Computed values

Q: What does DFT-HSE06 give for Ba8SbP3 (Amm2) (remark: doubtful: the cell and its end members may not have kept one structure)?
A: The ΔH_mix relative to Ba₂Sb (I4/mmm) and Ba₂P (I4/mmm) is 16.66 meV atom⁻¹.

Q: What does DFT (LDA) give for Ba₄SbP (Cmcm, No. 63) (remark: doubtful: it includes the strain energy of another functional's geometry)?
A: The ΔH_mix relative to Ba₂Sb (I4/mmm) and Ba₂P (I4/mmm) is 29.11 meV atom⁻¹.